Simulation summary

At the RPBE//r2SCAN+rVV10 level, the reaction Mg(CH3COO)2* + 2 H* (on O) → Mg vacancy holding 2 H + Mg(CH3COO)2(g) at a top Mg atom (originally bonded to 5 O) on bare MgO(100) surface (1.41 nm² cell) (remark: not checked against measurements; a state may be metastable) shows a ΔE_des of the etch product of 1.29 eV.

According to HSE06 on r2SCAN geometries, an O atom (bonded to 2 In and 2 Zn; 2.43 Å from the defect) at interstitial H (charge -1; as H on metal; nearest metals Zn at 1.8 Å, In at 1.9 Å, In at 2.8 Å, Zn at 3.1 Å and Ga at 3.3 Å) in amorphous In-Ga-Zn oxide (In:Ga:Zn = 3:1:2) (remark: such values missed their lab check; a learned potential made the glass; usually not the lowest form at this charge) has a C_Q(¹⁷O) of -2.91 MHz.

According to r2SCAN ΔSCF on r2SCAN+rVV10 geometries, a Cl atom (bonded to Ti of the surface) of the adsorbed product of the step HfCl4 → HfCl3* + Cl* on bare TiO2 anatase (101) surface (coverage 0.86 per nm²) (remark: its lab check passed, but had no case like this; the product may have lower forms) has an EB(Cl 2p3/2) (adsorbate-free surface E_vac = 0, calibrated to one experimental line) of 203.16 eV.

At the r2SCAN+rVV10 level, wurtzite Al0.75Sc0.25N with Ti on 8.33% of the cation sites and C on 8.33% of the anion sites (stress-free, one quasi-random Al32Sc12Ti4C4N44 cell) (remark: not checked against measurements) shows a unit-cell edge length a of 3.262 Å and a unit-cell dimension along the c axis of 4.960 Å.

At the r2SCAN+rVV10//rev-vdW-DF2 level, Rh(Me-amd)(CO) adsorbed on Al/Rh-terminated RhAl(110) (Me-amd: N,N'-dimethylacetamidinate) (remark: the same calculation in rev-vdW-DF2 missed its lab check) shows a ΔE_form, energy zero set by solid Rh and CH4, NH3, H2O and H2 gases of 5.15 eV.

At the r²SCAN level, a Si–vacancy defect pair (Si_In–V_In) in ZB InP (charge -2, Cs symmetry, local vibrational mode: the 2nd highest of 6 found about its light atoms) (remark: further local modes may be missing) shows a change in harmonic wavenumber when the defect's silicon-28 atom is replaced by silicon-30 of -7.5 cm⁻¹.

According to r2SCAN+rVV10, (1-ethyl-1,4-cyclohexadiene)(ethylbenzene)ruthenium adsorbed on a full inhibitor layer of acetic acid (bound by AcOH + OH* → C2H3O2* + H2O; 3.4 per nm²) on amorphous SiO2 surface bearing 4.1 OH groups per nm² (1.45 nm² cell) (remark: one patch of a glass that a learned potential made; the slab has a lower form) has a shortest distance from the molecule's H to an inhibitor's O of 2.50 Å, a precursor Ru height above the top non-hydrogen atom of the undisturbed layer of 0.8 Å and a net Bader charge of the adsorbed molecule of 0.02 e.

At the r²SCAN level, a Ga atom (bonded to 4 O; 3.52 Å from the defect) at interstitial H (charge -1; as H on metal; nearest metals In at 1.9 Å, Zn at 1.9 Å, In at 2.3 Å, Ga at 3.1 Å and In at 3.3 Å) in InGaZnO4 in a low-density amorphous state at 4.75 g/cm³ (remark: not checked against measurements; a learned potential made the glass; usually not the lowest form at this charge; includes a lasting rearrangement of the glass; without the cell's charged background, about 0.2 eV higher per unit of positive charge; with the core hole its sign may differ) shows a Ga 1s binding energy shift in the initial-state approximation, relative to the Ga mean in the pristine film of -0.36 eV and a Ga 1s binding energy shift in the initial-state approximation, relative to the same atom without the defect of -0.10 eV.